Simulation summary

Compound	Space group	Case	Method	Result
CrCu₃	Pmmn	-2% equibiaxial strain in (001)	GGA-PBEsol	D(E) averaged from about 0.2 eV below to about 0.2 eV above E_F 0.588 states/eV per atom; highest spin magnetic moment among all atomic sites 2.874 μB; total energy per atom referenced to zero strain 7.982 meV per atom; ⟨σ_∥⟩ (tension positive) -5.070 GPa
Ti2MnFeIr2Al2	P-4m2	on the lattice of Hf2MnFeIr2Al2	rVV10	D(E) averaged from about 0.2 eV below to about 0.2 eV above E_F 0.611 states/eV per atom; spin polarisation of the electronic states near the Fermi level -86.62 %; highest spin magnetic moment among all atomic sites 1.188 μB; magnetocrystalline anisotropy energy (positive for an easy axis) -0.032 meV per atom; magnetocrystalline anisotropy energy per unit volume (positive values favor an easy axis) -0.343 MJ/m³; orbital part of the moment on the most strongly magnetic element 0.077 μB
CoNiV2As4	P-3m1	on the lattice of CoNiV2P4	GGA-PBEsol	D(E) averaged from about 0.2 eV below to about 0.2 eV above E_F 0.492 states/eV per atom
Ta₅Fe₄Cu	P4/mmm	-	r²SCAN	D(E) averaged from about 0.2 eV below to about 0.2 eV above E_F 0.658 states/eV per atom; spin polarisation of the electronic states near the Fermi level 44.44 %; highest spin magnetic moment among all atomic sites 1.552 μB
Cu3Se2	R32	-	DFT-LDA	D(E) averaged from about 0.2 eV below to about 0.2 eV above E_F 0.867 states/eV per atom
mercury sulfide	P6₃/mmc	-	vdW-DF-cx	D(E) averaged from about 0.2 eV below to about 0.2 eV above E_F 0.218 states/eV per atom; Fermi velocity averaged over the Fermi surface 3.897 10⁵ m/s; energy relative to the P3221 phase 129.2 meV per atom
Sr₃Li₄Si₂	C2/m	-	optB88-vdW	D(E) averaged from about 0.2 eV below to about 0.2 eV above E_F 0.399 states/eV per atom
TiNi2Si6	Immm	+2% biaxial strain in the (010) plane	r²SCAN	D(E) averaged from about 0.2 eV below to about 0.2 eV above E_F 0.447 states/eV per atom; total energy per atom referenced to zero strain 5.742 meV per atom; ⟨σ_∥⟩ (tension positive) 2.975 GPa
NpMn₂Si₂	I4/mmm	-	HSE	D(E) averaged from about 0.2 eV below to about 0.2 eV above E_F 0.304 states/eV per atom; spin polarisation of the electronic states near the Fermi level -25.33 %; highest spin magnetic moment among all atomic sites 3.989 μB
Rh₃Zn₂As	P3̄m1	lattice parameters set to Rh₃Zn₂Sb values	GGA-PBEsol	D(E) averaged from about 0.2 eV below to about 0.2 eV above E_F 0.390 states/eV per atom
Ru₂Ni₃Ag₃	Pmm2	-	HSE	D(E) averaged from about 0.2 eV below to about 0.2 eV above E_F 0.228 states/eV per atom; spin polarisation of the electronic states near the Fermi level -4.72 %; highest spin magnetic moment among all atomic sites 2.055 μB
Pb2CGe	R3m	+0.75% uniaxial strain along [0001]	r²SCAN	D(E) averaged from about 0.2 eV below to about 0.2 eV above E_F 0.234 states/eV per atom; Fermi velocity averaged over the Fermi surface 5.758 10⁵ m/s; total energy per atom referenced to zero strain 0.426 meV per atom; stress along the uniaxial loading direction (positive for tension) 0.680 GPa